DFT results

Calculations on CdCaPH in R$\bar{3}$m (with the lattice vectors of CaZnPH) with PBEsol yield a lowest Γ-point phonon frequency excluding acoustic modes (imaginary reported as negative) of 84.09 cm-1. Calculations on ScNaS$_{2}$ in R3m with PBEsol yield a lowest Γ-point phonon frequency excluding acoustic modes (imaginary reported as negative) of 124.6 cm-1, an average ε$_{∞}$ of 6.276, a long-wavelength refractive index n$_{∞}$ averaged over polarisation directions of 2.505 and a birefringence (n$_{e}$ − n$_{o}$) of -0.457. Calculations on CoMnLa$_{2}$Si$_{6}$ in Amm2 ((001) plane strained biaxially by -2.25%) with PBEsol yield a lowest Γ-point phonon frequency excluding acoustic modes (imaginary reported as negative) of 113.4 cm-1. With CHGNet 0.3.0 (machine-learned potential), we obtain for Nb2GaC MAX phase in P63/mmc (+1.6% biaxial strain in the (10-10) plane) a lowest Γ-point phonon frequency excluding acoustic modes (imaginary reported as negative) of 28.13 cm-1.